tetragonal Al₂TeSe₄ (space group I4/m) | PBEsol | hole mass (harmonic mean over directions) 0.869 m_e | shear modulus (Hill average) 22.02 GPa | Young's modulus (Hill average) 50.58 GPa | elastic constant C11 51.58 GPa | elastic constant C12 -4.35 GPa
orthorhombic barium metatantalate (space group Pbam) | r2SCAN | hole mass (harmonic mean over directions) 1.839 m_e
rhombohedral MgY₂SiO₆ (space group R-3) | PBEsol (remark: doubtful) | hole mass (harmonic mean over directions) 1.957 m_e
cubic BNbO₄ (space group F-43m) | PBEsol (remark: doubtful) | hole mass (harmonic mean over directions) 2.059 m_e
monoclinic KHClI (space group Pm) | PBEsol+D3(BJ) (remark: doubtful) | hole mass (harmonic mean over directions) 1.264 m_e
YScCu2O2Se2 (space group P4mm) | TASK (remark: doubtful) | hole mass (harmonic mean over directions) 0.775 m_e
tetragonal K₂TlPO₄ (space group I-42m) | HLE16 (remark: doubtful) | hole mass (harmonic mean over directions) 7.607 m_e
LaAg4In (space group F-43m) | r2SCAN (remark: doubtful: the gap is so narrow that the bands may be inverted) | hole mass (harmonic mean over directions) 0.220 m_e